{"compound": "In2O5Sr3Te", "space_group": "P4/mmm, No. 123", "method": "SevenNet-l3i5 (machine-learned potential)", "shear modulus (VRH average) [GPa]": 26.73, "E_Hill [GPa]": 71.57, "C11 [GPa]": 129.0, "C12 [GPa]": 104.1, "C13 [GPa]": 40.35, "C33 [GPa]": 85.20}
{"compound": "Zr2PtCo3Si4", "space_group": "P-4m2", "method": "PET-OMat-S (machine-learned potential)", "remark": "without LO-TO splitting", "highest Γ-point phonon frequency [cm⁻¹]": 481}